DFT-r2SCAN gives ZrPdAu2 (Pmmn) a ρ of 14.04 g/cm^3, an energy above the lowest-energy combination of other phases of -17 meV/atom, a cohesive energy E_c of 4.82 eV atom⁻¹ and a N(E_F) of 0.43 per eV per atom.
r2SCAN with HSE06 band edges gives Zr5Ge3 on Si(001) a Φ_Bn of 0.370 eV and a Φ_Bp of 0.749 eV.
r2SCAN+rVV10 gives Pnnm nickel diantimonide (101) on top of Fddd RuGa2(010) (remark: this method failed a lab check: work of separation) a work of separation W_sep of 2.28 J/m².
r2SCAN+rVV10 with HSE06 band edges gives the graphite–monolayer tungsten diselenide interface (remark: this method failed a lab check: a barrier's change between two contacts, against spectra) a Φ_Bn of 1.02 eV and a Φ_Bp of 0.728 eV.
DFT-r2SCAN predicts that MgNb on an amorphous alumina substrate (remark: a learned potential made the glass; this method failed a lab check: effective work function on HfO₂) has an EWF of 3.36 eV.
As measured, CaAl2O4 (monoclinic, P21/c) has a density of 2.95 g/cm³. DFT-r2SCAN predicts that CaAl2O4 (P2_1/m) has a ρ of 3.63 g/cm^3, an energy above the lowest-energy combination of other phases of -11 meV/atom and a cohesive energy E_c of 6.27 eV atom⁻¹.
r2SCAN+rVV10 with HSE06 band edges predicts that the I4_1/amd titanium dioxide (101)/R-3m RbErO2(10-14) heterojunction (remark: 4f levels left out) has a valence band offset E_v(TiO2) − E_v(RbErO2) of -1.56 eV and a conduction band offset E_c(TiO2) − E_c(RbErO2) of -3.06 eV.
r2SCAN+rVV10 with HSE06 band edges gives the Pbcn calcium metaborate (101)/F-43m ZrCoBi(100) heterojunction a valence band offset E_v(CaB2O4) − E_v(ZrCoBi) of -4.32 eV and a conduction band offset E_c(CaB2O4) − E_c(ZrCoBi) of 1.61 eV.